{"compound": "Ge2VF8", "space_group": "No. 12", "system": "neutral F monovacancy (next to 1 Ge and 1 V), 33-atom simulation cell", "method": "HSE06+D3(BJ)", "remark": "doubtful", "calculated maximum bandgap in the neighbourhood of the Fermi energy [eV]": 1.753}
{"compound": "LiErS2", "space_group": "R-3m", "method": "DFT (PBEsol)", "atomic volume [A^3/atom]": 19.2}